crystal  space group  theory  average volume per atom [Å^3/atom]
Rh5Ca4P5  Cmcm, #63  r²SCAN+rVV10  17.6